| Crystal | Space group | Method | Result |
|---|---|---|---|
| CaAsP₂ | P1̄ | HSE | calculated minimum direct band gap 0.36 eV |
| ordered Hg₀.₇₅Cd₀.₂₅S | I4̄2m | HSE | calculated minimum direct band gap 0.82 eV |
| TlLaSe₂ | R3̄m | HSE | calculated minimum direct band gap 2.68 eV; calculated electronic band gap Eg with SOC included 2.05 eV |
| CaMn₂SnO₆ | R3 | HSE | calculated minimum direct band gap 2.71 eV; theoretical density 5.22 g/cc; E_hull (compound itself excluded from the hull) 80 meV atom⁻¹ |
| SrInI3 | Cmcm | HSE | calculated minimum direct band gap 3.72 eV; calculated electronic band gap Eg with SOC included 3.37 eV |
| K₂Mg₃SiP₄ | C222 | HSE | calculated minimum direct band gap 2.45 eV |
| Cs2Na(CO3)F | C2 | HSE | calculated minimum direct band gap 5.48 eV |
| Ba(ClO₃)₂·H₂O | C2/c | HSE | calculated minimum direct band gap 7.13 eV |